In experiments on VCo2O4 (Fd-3m), the saturation moment per atom is 0.03 μB (spinel, 4.2 K).
Q: What does r2SCAN+rVV10 give for spinel VCo2O4?
A: The largest atomic moment is 2.26 μB, the magnetisation is 0.82 T, the size of the spin polarisation at Fermi level is 100 % and the lead of parallel spins over the best other order is 26 meV per magnetic atom.

Task: estimate the HSE06 hybrid DFT result for ZnCsH3 (#194).
Answer: calculated band gap 2.76 eV

Task: estimate the r2SCAN+rVV10 result for NaB3O5 (#4).
Answer: bulk modulus 81 GPa

Task: estimate the r2SCAN+rVV10 result for CsMnFeTe3 (C2221).
Answer: volume 32.6 Å³/atom

Q: What does GGA-PBE give for AgCsCl2 (#70)?
A: The net moment is 0.00 μB/atom.

Q: What does r2SCAN+D4 give for Si2H5Cl (#36)?
A: The volume is 16.7 Å³/atom.

Q: What does DD-r2SCANH give for BeNa2SiO4 (#7)?
A: The calculated band gap is 8.95 eV.

Task: estimate the r2SCAN meta-GGA result for ZnCu2O2 (#122).
Answer: calculated least direct gap 0.98 eV